{"formula": "a-InGaZnO4 (low density, 5.53 g/cc)", "case": "96 O atoms, defect-free, quenched sample 3", "xc": "r2SCAN", "remark": "not checked against measurements; a learned potential made the glass", "standard deviation of per-atom O 1s binding-energy shifts in the initial-state approximation [eV]": 0.31, "lowest O 1s binding energy relative to the mean over O atoms (initial state) [eV]": -0.85, "maximum initial-state O 1s binding-energy shift relative to the mean over these atoms [eV]": 0.80}